Calculated properties

When NaCl-type cadmium(II) telluride (+0.8% axial strain in the [001] direction) is calculated with r2SCAN, the electronic DOS in a window of about ±0.2 eV centered on the Fermi energy is 0.413 states/eV per atom, the mean Fermi velocity ⟨vF⟩ is 5.046 10⁵ m/s, the strain-induced change in total energy is 0.334 meV/atom and the axial stress under uniaxial loading (tensile positive) is 0.591 GPa.

We ran BLYP on SrMgAg2In2 [P-3m1] (+1% biaxial strain in the (0001) plane, other dimensions held) and found that its electronic DOS in a window of about ±0.2 eV centered on the Fermi energy is 0.434 states/eV per atom.

When In3AlP4 [R-3m] (-1.5% uniaxial strain along [0001]) is calculated with LDA, the electronic DOS in a window of about ±0.2 eV centered on the Fermi energy is 0.483 states/eV per atom.

When VTaTi2Ge2 [No. 71] is calculated with PBEsol, the electronic DOS in a window of about ±0.2 eV centered on the Fermi energy is 0.556 states/eV per atom.